DFT results

compound; symmetry; method; result
ScNbV2P2; I4mm; r2SCAN; density of states within about 0.2 eV of the Fermi level 0.557 states/eV per atom
CsCdP; P63/mmc; GAM; volume 34.9 Å³/atom